[Cr(SO₄)(H₂O)₅]⁺ dissolved in water, octahedral, quartet, ligand bound by 1 sulfuryl O; ligand, in any protonation state: sulfate by ωB97M-V/SMD//B3LYP-D4 with no outer waters => Wiberg bond order from Cr to the ligand's sulfuryl O 0.51, lowest Wiberg bond order from Cr to water 0.31, highest Wiberg bond order from Cr to water 0.38